Li6CdIn5 (space group P3m1) / DFT-PBEsol / lattice constant a: 4.735 Å / lattice constant c: 11.69 Å / density: 5.328 g/cm³ / mean distance to the nearest neighbour: 2.857 Å / shortest distance from Cd to its first shell of neighbours: 2.807 Å / longest distance from Cd to its first shell of neighbours: 2.885 Å
Ru2TiW (space group P4/mmm, No. 123), under biaxial strain of +1.5% in the (001) plane / DFT-PBEsol / lattice constant a: 3.001 Å / lattice constant c: 6.450 Å / density: 12.40 g/cm³ / mean distance to the nearest neighbour: 2.635 Å / shortest distance from W to its first shell of neighbours: 2.729 Å / longest distance from W to its first shell of neighbours: 3.225 Å